Computed values

According to r²SCAN, Sc2WNi9 in P4/mmm has an absorption of a small sphere in water (400 to 700 nm) of 8.4 μm²/μm³ and an absorption of a small sphere in water (700 to 1350 nm) of 2.2 μm²/μm³.